DFT results

FePdNi [#63]
functional: PET-OMat-S (machine-learned potential)
G_Hill: 91.57 GPa
Young's modulus E in the Hill approximation: 186.8 GPa
energy relative to the Amm2 phase: 1.65 meV atom⁻¹
ν_VRH: 0.020
polycrystalline longitudinal elastic wave velocity vl: 4.323 km s⁻¹
transverse wave speed cT in a polycrystalline solid: 3.026 km s⁻¹